{"formula": "monoclinic Cs2Bi2USe6", "sg": "C2/m", "xc": "HSE06", "computed least direct gap [eV]": 2.46}
{"formula": "Na3SrEu2BiSb2", "sg": "Amm2", "xc": "HSE06", "computed least direct gap [eV]": 1.16}